Calculations on an isolated slab of 6 cation layers cleaved from bulk rutile TiO₂ (P42/mnm) along the (110) plane (2×1, no adsorbates, 2 Lu_Ti + 1 V_O / 38 Å², dopants in the outermost cation layer) with r²SCAN+rVV10 (remark: not checked against measurements) yield a mean effective coordination number of Lu of 6.2, a mean bond length of Lu of 2.244 Å, a mean Bader charge of Lu of 2.15 e, a shortest distance from Lu to Lu of 3.16 Å, a shortest distance from Lu to O vacancy of 1.46 Å and a mean change in the bond vectors far from the dopants of 0.03 Å.